- hexagonal AlPdY (space group No. 189): DFT (PBE) V/N 20.1 Å³/atom